Calculated properties

According to r2SCAN+rVV10, Ga4GeSb2Se in I-42m has a cell volume per atom of 26.0 A^3/atom.
According to HSE, Ga2SiTe in I-42d has a cell volume per atom of 26.0 A^3/atom.